{"formula": "non-crystalline InGaZnO4 formed by cooling at 270 kelvin per picosecond", "case": "H atom (neighbours In at 1.85 Å (which has 5 O), In at 1.93 Å (5 O); nearest O at 2.48 and 2.60 Å) at interstitial H (charge -1; as H on metal; nearest metals In at 1.8 Å, In at 1.9 Å, In at 2.6 Å, Zn at 3.2 Å and In at 3.6 Å)", "xc": "HSE06 on r2SCAN geometries", "remark": "such values missed their lab check, which had only other elements; a learned potential made the glass; usually not the lowest form at this charge", "quadrupole coupling C_Q of ²H [MHz]": 0.057, "field-gradient asymmetry η": 0.41}
{"formula": "amorphous indium gallium zinc oxide with an atomic ratio of In:Ga:Zn = 2:2:1", "case": "H atom (of a hydroxyl; nearest O at 0.975 and 2.08 Å; its O has Zn at 2.00 Å (which has 4 O), Ga at 2.01 Å (6 O), In at 2.31 Å (6 O)) at interstitial H (charge -1; as a hydroxyl; nearest metals Ga at 2.4 Å, In at 2.4 Å, Zn at 2.5 Å, Zn at 2.7 Å and In at 3.1 Å)", "xc": "HSE06 on r2SCAN geometries", "remark": "such values missed their lab check, which had only other elements; a learned potential made the glass; metals trap two of the electrons, and in HSE06 such forms are almost never as stable as charge +1; includes a lasting rearrangement of the glass", "quadrupole coupling C_Q of ²H [MHz]": 0.266, "field-gradient asymmetry η": 0.02}